{"compound": "ZnSr2N2", "space_group": "I4/mmm, no. 139", "system": "missing N atom, under the most favorable growth conditions for the defect", "method": "r2SCAN with HSE06 band edges", "remark": "further charges may be stable", "energy of defect formation with the Fermi level at the gap centre [eV]": -0.18}
{"compound": "Nb3Sb2Te5", "space_group": "I-43m, no. 217", "system": "H at an interstitial site, under the most favorable growth conditions for the defect", "method": "r2SCAN with HSE06 band edges", "energy of defect formation with the Fermi level at the gap centre [eV]": 1.49}